Computed values

crystal, case, method, remark, result
the reaction Al(N(CH3)2)(CH3)* → Al(CH3)* + N(CH3)2* on Mo(111), -, harmonic transition-state theory on RPBE//rev-vdW-DF2, -, "log10 of the forward rate constant in s⁻¹ (200 °C) 10.1; log10 of the forward rate constant in s⁻¹ (300 °C) 10.7; log10 of the forward rate constant in s⁻¹ (400 °C) 11.1; log10 of the backward rate constant in s⁻¹ (300 °C, per site at unit coverages) 11.4"
reaction Me-amd* → CH3NC(CH3)NCH2* + H* on Ru(10-15), "Me-amd: N,N'-dimethylacetamidinate", harmonic transition-state theory on RPBE//rev-vdW-DF2, -, "log10 of the forward rate constant in s⁻¹ (200 °C) 5.5; log10 of the forward rate constant in s⁻¹ (300 °C) 6.8; log10 of the forward rate constant in s⁻¹ (400 °C) 7.7; log10 of the backward rate constant in s⁻¹ (300 °C, per site at unit coverages) 4.9"
the reaction NHNH* → NHN* + H* on Rh(211), -, harmonic transition-state theory on optB88-vdW//rev-vdW-DF2, the same calculation in rev-vdW-DF2 missed its lab check on barriers, "log10 of the forward rate constant in s⁻¹ (200 °C) 4.2; log10 of the forward rate constant in s⁻¹ (300 °C) 5.9; log10 of the forward rate constant in s⁻¹ (400 °C) 7.1; log10 of the backward rate constant in s⁻¹ (300 °C, per site at unit coverages) 1.9; log10 of the reaction probability per collision from the gas (300 °C) 0.0"